Ga2SSe2 in C2/m (on the lattice of Sc2SSe2) was studied in HSE06, where its calculated electronic band gap equals 1.12 eV. BaLa₂Ir in R3̄m ((0001) in-plane biaxial strain of -1%) was studied in r2SCAN, where its calculated electronic band gap equals 0.00 eV. MgTaRh₂ in Fm3̄m was studied in HSE06, where its calculated electronic band gap equals 0.00 eV. Within WC, BaMgCu2P2 in P-3m1 is found to have a calculated electronic band gap of 0.00 eV. lanthanum polonide in Fm3̄m was studied in r2SCAN+SOC, where its calculated electronic band gap equals 0.00 eV. Ta₂RuGe₂ in P4/mbm was studied in HSE06, where its calculated electronic band gap equals 0.00 eV. Within PBEsol, Hf₆NO in P3 is found to have a calculated electronic band gap of 0.00 eV. Within revTPSS, Li2MgGe in F-43m is found to have a calculated electronic band gap of 0.00 eV.